Computed values

Task: estimate the HSE06 result for an arsenic dopant on a silicon site in β-silicon nitride in P63/m (charge 0, spin 1/2, about Cs symmetry, nucleus: As with 4 N at 1.84 to 1.93 Å, part of the defect and with the most spin) (remark: this charge is never the stable one; the isotropic part lacks core polarization; in a test radical the isotropic part was over 25% off the all-electron value).
Answer: ⁷⁵As A-tensor principal value closest to zero 4988 MHz, principal HFCC A(⁷⁵As), intermediate in magnitude 5041 MHz and ⁷⁵As principal hyperfine coupling constant of largest magnitude 5176 MHz

Task: estimate the HSE06 result for a vacant gallium site in GaAs (gallium arsenide) (charge -2, spin 1/2, about C3v symmetry, nucleus: As with 3 Ga at 2.43 to 2.44 Å, 3.7 Å from the atom with the most spin, mean of 3 alike) (remark: sensitive to the k-mesh; the isotropic part lacks core polarization; in a test radical the isotropic part was over 25% off the all-electron value).
Answer: ⁷⁵As A-tensor principal value closest to zero 58.4 MHz, principal HFCC A(⁷⁵As), intermediate in magnitude 59.0 MHz and ⁷⁵As principal hyperfine coupling constant of largest magnitude 86.1 MHz

Q: What does HSE06 give for arsenic on a lattice site paired with a single vacancy in C (carbon) in Fd-3m (charge +1, spin 1, about D3d symmetry, nucleus: As with 6 C at 2.02 Å, part of the defect, 2.02 Å from the atom with the most spin) (remark: the isotropic part lacks core polarization; in a test radical the isotropic part was over 25% off the all-electron value)?
A: The ⁷⁵As A-tensor principal value closest to zero is -246 MHz, the principal HFCC A(⁷⁵As), intermediate in magnitude is -260 MHz and the ⁷⁵As principal hyperfine coupling constant of largest magnitude is -260 MHz.

Task: estimate the HSE06 result for an aluminum dopant on a silicon site paired with an arsenic dopant on a silicon site in quartz (silica) in P3221 (charge -1, spin 1/2, about C1 symmetry, nucleus: As with 4 O at 1.69 to 1.85 Å, part of the defect and with the most spin) (remark: this charge is never the stable one; the isotropic part lacks core polarization; in a test radical the isotropic part was over 25% off the all-electron value).
Answer: ⁷⁵As A-tensor principal value closest to zero 3941 MHz, principal HFCC A(⁷⁵As), intermediate in magnitude 3980 MHz and ⁷⁵As principal hyperfine coupling constant of largest magnitude 4244 MHz

Task: estimate the HSE06 result for an arsenic dopant on a silicon site paired with a vacant carbon site in 4H-silicon carbide (4H polytype, charge +2, spin 1/2, on the hexagonal site of C and the hexagonal site of Si, about C3v symmetry, nucleus: As with 3 C at 1.95 Å, part of the defect and with the most spin) (remark: the isotropic part lacks core polarization; in a test radical the isotropic part was over 25% off the all-electron value).
Answer: ⁷⁵As A-tensor principal value closest to zero 1136 MHz, principal HFCC A(⁷⁵As), intermediate in magnitude 1136 MHz and ⁷⁵As principal hyperfine coupling constant of largest magnitude 1409 MHz

Task: estimate the HSE06 result for As on Al's site in α-Al2O3 in R-3c (charge +1, spin 1/2, about C3 symmetry, nucleus: As with 6 O at 1.93 to 2.00 Å, part of the defect and with the most spin) (remark: this charge is never the stable one; the isotropic part lacks core polarization; in a test radical the isotropic part was over 25% off the all-electron value).
Answer: ⁷⁵As A-tensor principal value closest to zero 8398 MHz, principal HFCC A(⁷⁵As), intermediate in magnitude 8398 MHz and ⁷⁵As principal hyperfine coupling constant of largest magnitude 8406 MHz